DFT results

Task: estimate the SevenNet-0 (machine-learned potential) result for a neutral hydrogen interstitial (H_i) in Al9Nb2Ta (No. 71) (36-atom cell, from the pure elements).
Answer: formation energy 0.4 eV

Q: What does SevenNet-l3i5 (machine-learned potential) give for SeTeZr (No. 156) (remark: doubtful: it includes the strain energy of another functional's geometry)?
A: The ΔE_f is -1.1 eV/atom.

Task: estimate the MACE-MPA-0 (machine-learned potential) result for chromium on a lattice site (Cr_Co) in face-centered cubic Co (1 in 27).
Answer: energy of substitution 0.5 eV

Q: What does PBE+D3(BJ) give for HfNBr (Pmmn)?
A: The theoretical VBM–CBM gap is 2.1 eV.

Task: estimate the r2SCAN result for ordered LiAgSnSb0.5As1.5 (No. 42).
Answer: DOS near E_F (about ±0.4 eV) 0.154 states/eV per atom

Q: What does vdW-DF-cx give for CCsNO (No. 62)?
A: The theoretical VBM–CBM gap is 4.7 eV.

Task: estimate the PBEsol result for selenium-site chlorine (Cl_Se) (site 1 of 3) in ordered ZnSe0.75Te0.25 (No. 156) (8.33% Cl).
Answer: theoretical largest E_g near the Fermi energy 0.359 eV and theoretical energy separation between the highest filled and lowest empty states 0.000 eV

Task: estimate the AM05 result for monoclinic Ba2BiO6Ta (010) (12.1 Å film).
Answer: ionization energy 4.8 eV